Computed values

According to DFT-PBEsol, (Al, Ta) co-doped rutile TiO₂ with 1 Al and 1 Ta on Ti sites in 8 formula units (lowest-energy config. found, (110) film, ε_biaxial = 0%, SG Cm) (remark: not checked against measurements; for one orientation of the dopants) has a lowest Γ-point optical phonon frequency (24-atom cell, no LO-TO splitting) of 52 cm-1 and a frequency of the highest zone-center optical mode (24 atoms per cell, no LO/TO splitting) of 837 cm-1.

At the DFT-PBEsol level, Zr-doped rutile TiO₂ (2 Zr replacing Ti in 8 formula units) (one SQS supercell relaxed to zero stress, P1 symmetry) (remark: not checked against measurements) shows a lowest Γ-point optical phonon frequency (24-atom cell, no LO-TO splitting) of 48 cm-1 and a frequency of the highest zone-center optical mode (24 atoms per cell, no LO/TO splitting) of 800 cm-1.

At the DFT-PBEsol level, perovskite-structured KNbO₃ ((001) film at +2% biaxial strain, space group Amm2) (remark: not checked against measurements) shows a lowest Γ-point optical phonon frequency (20-atom cell, no LO-TO splitting) of 94 cm-1 and a frequency of the highest zone-center optical mode (20 atoms per cell, no LO/TO splitting) of 877 cm-1.

According to DFT-PBEsol, anatase TiO2 with 2 Si for Ti in 8 formula units (one quasi-random cell, stress-free, space group C2/m) (remark: not checked against measurements) has a lowest Γ-point optical phonon frequency (24-atom cell, no LO-TO splitting) of 66 cm-1 and a frequency of the highest zone-center optical mode (24 atoms per cell, no LO/TO splitting) of 844 cm-1.

According to DFT-PBEsol, a periodic (001) heterostructure of rutile-structured TiO₂ and SnO₂ (sublayers of 2 and 2 cation planes, respectively, stress-free P-421m structure) (remark: not checked against measurements) has a lowest Γ-point optical phonon frequency (24-atom cell, no LO-TO splitting) of 44 cm-1 and a frequency of the highest zone-center optical mode (24 atoms per cell, no LO/TO splitting) of 763 cm-1.

According to DFT-PBEsol, Ba₂ZrO₄ (Ruddlesden-Popper) ((001) epitaxial film at a biaxial misfit strain of -2%, I4/mmm phase) (remark: not checked against measurements; its symmetry isn't settled; a negative frequency is imaginary) has a lowest Γ-point optical phonon frequency (28-atom cell, no LO-TO splitting) of -11 cm-1 and a frequency of the highest zone-center optical mode (28 atoms per cell, no LO/TO splitting) of 840 cm-1.

According to DFT-PBEsol, perovskite-structured LaAlO₃ ((111) epitaxial film at a biaxial misfit strain of -2%, C2/m phase) (remark: not checked against measurements) has a lowest Γ-point optical phonon frequency (20-atom cell, no LO-TO splitting) of 42 cm-1 and a frequency of the highest zone-center optical mode (20 atoms per cell, no LO/TO splitting) of 786 cm-1.

According to DFT-PBEsol, anatase TiO2 with 2 La for Ti and 1 O vacancy in 24 formula units (lowest arrangement found, stress-free, space group Pmm2) (remark: not checked against measurements; the anatase cell is partly reconstructed) has a lowest Γ-point optical phonon frequency (71-atom cell, no LO-TO splitting) of 39 cm-1 and a frequency of the highest zone-center optical mode (71 atoms per cell, no LO/TO splitting) of 948 cm-1.

According to DFT-PBEsol, perovskite-structured GdScO₃ ((001) epitaxial film at a biaxial misfit strain of -2%, P21/m phase) (remark: not checked against measurements) has a lowest Γ-point optical phonon frequency (20-atom cell, no LO-TO splitting) of 76 cm-1 and a frequency of the highest zone-center optical mode (20 atoms per cell, no LO/TO splitting) of 683 cm-1.

At the DFT-PBEsol level, perovskite-structured NdLuO₃ (stress-free Pnma structure) (remark: not checked against measurements) shows a lowest Γ-point optical phonon frequency (20-atom cell, no LO-TO splitting) of 69 cm-1 and a frequency of the highest zone-center optical mode (20 atoms per cell, no LO/TO splitting) of 644 cm-1.

At the DFT-PBEsol level, anatase TiO₂ co-doped with 1 B on Ti and 1 F on O sites per 8 formula units (most stable arrangement identified, P1 cell fully relaxed at 0 GPa) (remark: not checked against measurements) shows a lowest Γ-point optical phonon frequency (24-atom cell, no LO-TO splitting) of 66 cm-1 and a frequency of the highest zone-center optical mode (24 atoms per cell, no LO/TO splitting) of 1269 cm-1.

According to DFT-PBEsol, oxygen-deficient Y-doped rutile TiO₂ (2 Ti-site Y and 1 O vacancy in 8 f.u.) (lowest arrangement found, (110) film clamped to the lattice of SnO2, space group Imm2) (remark: not checked against measurements; for one orientation of the dopants) has a lowest Γ-point optical phonon frequency (23-atom cell, no LO-TO splitting) of 56 cm-1 and a frequency of the highest zone-center optical mode (23 atoms per cell, no LO/TO splitting) of 798 cm-1.

According to DFT-PBEsol, Sn-doped rutile TiO₂ (1 Sn replacing Ti in 8 formula units) ((110) film coherently strained to IrO₂, space group P1) (remark: not checked against measurements) has a lowest Γ-point optical phonon frequency (24-atom cell, no LO-TO splitting) of 38 cm-1 and a frequency of the highest zone-center optical mode (24 atoms per cell, no LO/TO splitting) of 807 cm-1.

At the DFT-PBEsol level, rutile TiO₂ with 1 Ti replaced by In and 1 interstitial lithium in a supercell of 8 formula units (most stable arrangement identified, P1 cell fully relaxed at 0 GPa) (remark: not checked against measurements) shows a lowest Γ-point optical phonon frequency (25-atom cell, no LO-TO splitting) of 62 cm-1 and a frequency of the highest zone-center optical mode (25 atoms per cell, no LO/TO splitting) of 794 cm-1.

According to DFT-PBEsol, a rock-salt MgO supercell with 8 of its 16 Mg atoms replaced by Be (one SQS supercell relaxed to zero stress, P1 symmetry) (remark: not checked against measurements; the rock-salt cell is probably only metastable) has a lowest Γ-point optical phonon frequency (32-atom cell, no LO-TO splitting) of 91 cm-1 and a frequency of the highest zone-center optical mode (32 atoms per cell, no LO/TO splitting) of 1046 cm-1.

According to DFT-PBEsol, a rutile TiO₂ supercell (8 formula units) containing 2 oxygen vacancies and 4 Y substituting for Ti (most stable arrangement identified, P1 cell fully relaxed at 0 GPa) (remark: not checked against measurements; the rutile cell is probably only metastable) has a lowest Γ-point optical phonon frequency (22-atom cell, no LO-TO splitting) of 81 cm-1 and a frequency of the highest zone-center optical mode (22 atoms per cell, no LO/TO splitting) of 795 cm-1.

According to DFT-PBEsol, rutile TiO₂ with 1 Ti replaced by Al and 1 interstitial hydrogen in a supercell of 8 formula units (lowest-energy arrangement considered, 0% biaxial epitaxial strain, (110) film, SG P1) (remark: not checked against measurements) has a lowest Γ-point optical phonon frequency (25-atom cell, no LO-TO splitting) of 68 cm-1 and a frequency of the highest zone-center optical mode (25 atoms per cell, no LO/TO splitting) of 3246 cm-1.

According to DFT-PBEsol, a periodic (100) heterostructure of rutile-structured TiO₂ and SnO₂ (stacking: 1/3 cation planes, applied stress: none, space group: P2) (remark: not checked against measurements) has a lowest Γ-point optical phonon frequency (24-atom cell, no LO-TO splitting) of 100 cm-1 and a frequency of the highest zone-center optical mode (24 atoms per cell, no LO/TO splitting) of 764 cm-1.

At the DFT-PBEsol level, a rocksalt MgO/CaO (110) superlattice (sublayers of 1 and 1 cation planes, respectively, stress-free P4/mmm structure) (remark: not checked against measurements) shows a lowest Γ-point optical phonon frequency (8-atom cell, no LO-TO splitting) of 116 cm-1 and a frequency of the highest zone-center optical mode (8 atoms per cell, no LO/TO splitting) of 500 cm-1.

At the DFT-PBEsol level, TiO₂ (anatase, 8 f.u.) with Ti partially replaced by 2 Sc and 1 W (most stable arrangement identified, P1 cell fully relaxed at 0 GPa) (remark: not checked against measurements) shows a lowest Γ-point optical phonon frequency (24-atom cell, no LO-TO splitting) of 44 cm-1 and a frequency of the highest zone-center optical mode (24 atoms per cell, no LO/TO splitting) of 895 cm-1.

At the DFT-PBEsol level, TiO₂ with a rutile-type crystal structure ((100) film at -3% biaxial strain, space group Pnnm) (remark: not checked against measurements) shows a lowest Γ-point optical phonon frequency (24-atom cell, no LO-TO splitting) of 35 cm-1 and a frequency of the highest zone-center optical mode (24 atoms per cell, no LO/TO splitting) of 808 cm-1.

At the DFT-PBEsol level, a periodic (100) heterostructure of rutile-structured TiO₂ and ZrO₂ (stacking: 3/1 cation planes, applied stress: none, space group: P2) (remark: not checked against measurements) shows a lowest Γ-point optical phonon frequency (48-atom cell, no LO-TO splitting) of 48 cm-1 and a frequency of the highest zone-center optical mode (48 atoms per cell, no LO/TO splitting) of 804 cm-1.

At the DFT-PBEsol level, a (001) superlattice of rock-salt SrO and BaO (2 and 2 cation planes in turn, stress-free, space group P4/nmm) (remark: not checked against measurements) shows a lowest Γ-point optical phonon frequency (16-atom cell, no LO-TO splitting) of 60 cm-1 and a frequency of the highest zone-center optical mode (16 atoms per cell, no LO/TO splitting) of 395 cm-1.

According to DFT-PBEsol, a rutile TiO₂ supercell (12 formula units) containing 2 oxygen vacancies and 4 Al substituting for Ti (lowest arrangement found, stress-free, space group Pmma) (remark: not checked against measurements) has a lowest Γ-point optical phonon frequency (34-atom cell, no LO-TO splitting) of 115 cm-1 and a frequency of the highest zone-center optical mode (34 atoms per cell, no LO/TO splitting) of 826 cm-1.